InGaZnO4 (amorphous, low density, 5.53 g/cm³), O atom (bonded to 2 Ga and 3 Zn at 1.86 to 2.35 Å), sample 3, generated by quenching, no defect introduced
functional: r²SCAN
remark: such values missed their lab check; a learned potential made the glass
¹⁷O NMR quadrupolar coupling parameter C_Q: 1.04 MHz
quadrupolar asymmetry: 0.59